{"formula": "thermal ALD of Rh on Rh(100) from Rh(acac)(CO)2, then O2, then H2", "case": "doses: 10 Pa for 2 s then 100 Pa for 10 s then 100 Pa for 10 s, with 5 s purges, acac: acetylacetonate", "xc": "a mean-field microkinetic model on optB88-vdW//rev-vdW-DF2 (worse than guessing on published processes)", "remark": "this model missed its lab check; the model has no sink for the precursor's carbon, so any that stays limits growth; no sign that the precursor is stable; saturation is unsure, as dense layers rebuild the surface", "ALD process window, max. temperature (50–400 °C scanned) [°C]": 400}